## BaPd2Cu3 [P6/mmm]
r2SCAN results
D(E_F): 0.29 per eV per atom

## Mn2AuGe2 [Pmma]
r2SCAN results
D(E_F): 0.37 per eV per atom

## CaAuInAl [C2/m]
r2SCAN results
D(E_F): 0.30 per eV per atom

## CaIn2Ga4 [Cmcm]
r2SCAN results
D(E_F): 0.28 per eV per atom

## YbV(AsO4)2 [C2/m]
r2SCAN+U results
D(E_F): 0.55 per eV per atom

## Ac2AgOsO8 [P-1]
r2SCAN results
D(E_F): 0.19 per eV per atom

## Ti5C4O [Immm]
r2SCAN results
D(E_F): 0.26 per eV per atom

## TiNb14Pt [Cmmm]
r2SCAN results
D(E_F): 1.11 per eV per atom